compound  system  method  remark  electric quadrupole coupling constant C_Q of the O-17 nucleus [MHz]
amorphous-phase InGaZnO₄  O atom (bonded to 1 In and 2 Ga; to 1 In, 2 Ga and 1 Zn without the defect; 3.18 Å from the defect) at an O vacancy (charge +2; the missing O was bonded to 2 In, 1 Ga and 1 Zn; nearest metals Ga at 2.1 Å, In at 2.4 Å, Zn at 2.6 Å, In at 2.8 Å and Zn at 3.2 Å)  LAK on r2SCAN geometries  such values missed their lab check; a learned potential made the glass; includes a lasting rearrangement of the glass  3.77